aqueous conversion of [Sb(C3H2O4)(OH)(H2O)2] (square pyramidal, singlet, ligand bound by 2 carboxyl O) to [Sb(C3H2O4)(OH)(H2O)] (seesaw, singlet, ligand bound by 2 carboxyl O), balanced by liquid water; ligand, in any protonation state: malonate / ωB97M-V/SMD//B3LYP-D4 with 12 explicit outer waters and a learned potential's vibrations (remark: not checked against measurements; unsure by about 10 kJ/mol) / standard Gibbs energy change at 25 °C 0.0 kJ/mol
hydroxylated β-Ga₂O₃(010) with 5.8 terminal and 5.8 bridging OH/nm², reaction O-H* + SnCl4 → O-SnCl3* + HCl (first ligand exchange), 1.37 nm² surface cell / HSE06-D3(BJ)//r2SCAN+rVV10 (remark: r2SCAN+rVV10 missed its lab check on barriers; the saddle covers only part of the step) / activation barrier (from the adsorbed state) 1.36 eV / transition-state energy (relative to the separated reactants) -0.53 eV / reverse barrier (from the adsorbed products) 0.10 eV / overall barrier (largest rise from any state to a later one, desorption included) 1.42 eV
gas-phase dissociative ionization e⁻ + IrMe(CO) → IrMe + CO⁺ + 2 e⁻ / ωB97M-V//ωB97X-D3(BJ) (remark: not checked against measurements; includes a large, rough spin-orbit shift) / thermochemical threshold energy at 0 K 16.10 eV
fluorinated monoclinic ZrO₂(1̄11) surface at a F coverage of 18.0 nm⁻², ligand transfer F* + Hhfac → hfac* + HF, which hands hfac to a top Zr atom (originally bonded to 5 F and 3 O), 1.33 nm² surface cell / rev-vdW-DF2//r2SCAN+rVV10 (remark: r2SCAN+rVV10 missed its lab check on barriers; a lower path may exist; the starting site has a lower form; the surface is metastable, as it has a lower form) / activation barrier (from the adsorbed state) 1.24 eV / transition-state energy (relative to the separated reactants) 0.72 eV / reverse barrier (from the adsorbed products) 0.09 eV
amorphous HfO₂ surface with an OH density of 6.7 nm⁻², reaction Hf(NMe2)4 → HfC8H24N4(H)* (in which the surface's O-H bond parts, with what it took from the surface in brackets; Hf(NMe2)4 = tetrakis(dimethylamido)hafnium) at a full inhibitor layer of benzenethiol (bound by PhSH + OH* → C6H5S* + H2O; 4.2 per nm²), less one molecule per cell,, 1.19 nm² supercell / r2SCAN+rVV10 (remark: not checked against measurements; one patch of a glass that a learned potential made) / reaction energy (from the separated reactants to the adsorbed products) -1.73 eV
decomposition of surface-bound CCH₂CH₂CCCHCHC to surface-bound CCHCH₂CCCHCHC and hydrogen adatom on Ru(0001) / harmonic transition-state theory on optB88-vdW//rev-vdW-DF2 (remark: the same calculation in rev-vdW-DF2 missed its lab check on barriers) / log10 of the forward rate constant in s⁻¹ (200 °C) 7.9 / log10 of the forward rate constant in s⁻¹ (300 °C) 8.8 / log10 of the forward rate constant in s⁻¹ (400 °C) 9.4 / log10 of the backward rate constant in s⁻¹ (300 °C, per site at unit coverages) 7.2
amorphous In-Ga-Zn-O (In:Ga:Zn = 1:4:1), In atom (bonded to 5 O; to 6 O without the defect; 3.35 Å from the defect) at interstitial H (charge +1; as a hydroxyl; nearest metals Ga at 2.5 Å, Zn at 2.5 Å, In at 3.0 Å, Ga at 3.4 Å and In at 3.4 Å) / HSE06 on r2SCAN geometries (remark: such values missed their lab check, which had only other elements; a learned potential made the glass) / quadrupole coupling C_Q of ¹¹⁵In 359 MHz
reaction Mo((CH3)3CN)2(N(CH3)2)2* + H* → Mo((CH3)3CN)2(N(CH3)2)* + HN(CH3)2* on Mo(110) precovered with 4.6 H per nm², surface cell area 1.75 nm² / rev-vdW-DF2 (remark: the barrier may be too low, as DFT didn't follow the whole path; DFT didn't follow the whole path) / Mo-N distance in the transition state (breaking bond) 2.28 Å / N-H distance in the transition state (forming bond) 1.33 Å / magnitude of the transition state's imaginary frequency (rigid slab) 1115 cm-1 / net Bader charge on the adsorbate in the transition state -1.40 e / zero-point correction to the forward barrier -0.01 eV
the reaction CH3CH2CH3* → CH3CH2CH2* + H* on Ni/Si-terminated NiSi(111) / optB88-vdW//rev-vdW-DF2 (remark: the same calculation in rev-vdW-DF2 missed its lab check) / activation barrier from the adsorbed reactant 1.30 eV / energy of the transition state relative to the gas-phase reactant 0.88 eV
amorphous In-Ga-Zn-O (In:Ga:Zn = 1:3:2), In atom (neighbours O at 2.09, 2.11, 2.16, 2.16, 2.24 and 2.32 Å; nearest metal Ga at 2.91 Å), no defects, quench #3 / r2SCAN (remark: not checked against measurements; a learned potential made the glass) / initial-state In 1s binding-energy shift (relative to its element's mean in the defect-free film) -0.22 eV
a-InGaZnO₄ obtained at a quenching rate of 3 K ps⁻¹, O atom (bonded to 2 In and 1 Zn; 2.85 Å from the defect) at interstitial H (charge -1; as a hydroxyl; nearest metals In at 2.5 Å, In at 2.5 Å, In at 2.7 Å, Zn at 2.8 Å and Zn at 2.8 Å) / HSE06 on r2SCAN geometries (remark: such values missed their lab check; a learned potential made the glass; it may ionize in a larger cell; metals trap two of the electrons, and in HSE06 such forms are almost never as stable as charge +1; includes a lasting rearrangement of the glass) / quadrupole coupling C_Q of ¹⁷O 5.05 MHz
periclase (MgO), point defect P_Mg, defect charge of +3 / HSE06 / distance from P to O (the 6 nearest O) 1.75 Å / stretching force constant between P and O (the 6 nearest O) 3.1 eV/Å²